## NiYIO$_6$ in #149
r2SCAN shifted to the HSE06 gap results
ordinary refractive index at 589 nm: 1.97
refractive index n$_c$ at 589 nm: 1.90

## NbLa$_2$RbO$_6$ in #12
r2SCAN shifted to the HSE06 gap results
refractive index at 589 nm nearly normal to the ab plane: 1.99
refractive index for 589 nm light polarised at an angle of 7° to the a-axis: 2.01
index of refraction along b at a wavelength of 589 nm: 2.01

## LiCmPo$_2$ in #166
r2SCAN+rVV10 shifted to the HSE06 gap results
ordinary refractive index at 589 nm: 3.94
refractive index n$_c$ at 589 nm: 3.64

## MoSn$_2$Ba$_3$O$_9$ in #12
r2SCAN+U shifted to the HSE06 gap results
refractive index for 589 nm light polarised at an angle of 34° to the a-axis: 2.13
refractive index at 589 nm at 34° to the c axis: 2.19
index of refraction along b at a wavelength of 589 nm: 2.20

## NbFr$_3$TeS$_3$ in #160
r2SCAN+rVV10 shifted to the HSE06 gap results
ordinary refractive index at 589 nm: 2.27
refractive index n$_c$ at 589 nm: 2.38

## Y$_2$SiI$_2$ in #166
r2SCAN+rVV10 shifted to the HSE06 gap results
ordinary refractive index at 589 nm: 1.86
refractive index n$_c$ at 589 nm: 3.30

## PuLi$_2$SbSe$_4$ in #10
r2SCAN shifted to the HSE06 gap results
principal refractive index at 589 nm (axis close to the bc-plane normal): 3.22
refractive index at 589 nm at 3° to the c axis: 3.45
index of refraction along b at a wavelength of 589 nm: 3.57

## Tb2TiO5 in No. 62
r2SCAN shifted to the HSE06 gap results
refractive index n$_a$ at 589 nm: 2.02
index of refraction along b at a wavelength of 589 nm: 2.00
refractive index n$_c$ at 589 nm: 2.02